DFT results

formula; system; method; remark; result
amorphous Al2O3 with a surface fluorine density of 7.2 nm⁻²; "surface Al atom (bonded to F and 4 O, and to O of the adsorbate; 1.7 Å below the adsorbate-free surface's top heavy atom) beside intact adsorbed H2O, surface concentration Γ = 0.90 nm⁻²"; r2SCAN ΔSCF on r2SCAN+rVV10 geometries; "its lab check passed, but had no case like this; one small patch, and a learned potential made the glass; the surface is metastable, as it has a lower form; its calibration, in a metal, may not carry over; a bond of the surface opens"; core-level Al 2p3/2 binding energy (from the vacuum level of the adsorbate-free surface, calibrated to one measured line) 81.93 eV
bare RuAl(110); "surface Al atom (bonded to 6 Ru and 2 Al, and to F of the adsorbate; 0.2 Å above the adsorbate-free surface's top heavy atom; one of 2 alike) beside intact adsorbed SiF4, coverage 1.00 per nm²"; RPBE ΔSCF on r2SCAN+rVV10 geometries; "its lab check passed, but had no case like this; partly dissociated, with a bond stretched by over 18%; its calibration, in a metal, may not carry over; at best metastable, as a reacted form is lower"; core-level Al 2p3/2 binding energy (from the Fermi level, calibrated to one measured line) 72.44 eV
clean AlN(10-10); "surface Al atom (bonded to 4 N, and to Al of the adsorbate; 1.1 Å below the adsorbate-free surface's top heavy atom) beside reacted AlCl3 (split into AlCl2 (on Al and N) and Cl (on Al)), surface concentration Γ = 1.08 nm⁻²"; HSE06 ΔSCF on r2SCAN+rVV10 geometries; "its lab check passed, but had no case like this; its calibration, in a metal, may not carry over; other products may be lower"; core-level Al 2p3/2 binding energy (from the vacuum level of the adsorbate-free surface, calibrated to one measured line) 77.70 eV
bare NiAl(110); "surface Al atom (bonded to 6 Ni and 4 Al, and to O of the adsorbate; 0.1 Å above the adsorbate-free surface's top heavy atom) beside intact adsorbed H2O2, coverage 1.08 per nm²"; RPBE ΔSCF on r2SCAN+rVV10 geometries; "its lab check passed, but had no case like this; its calibration, in a metal, may not carry over; at best metastable, as a reacted form is lower"; core-level Al 2p3/2 binding energy (from the Fermi level, calibrated to one measured line) 72.80 eV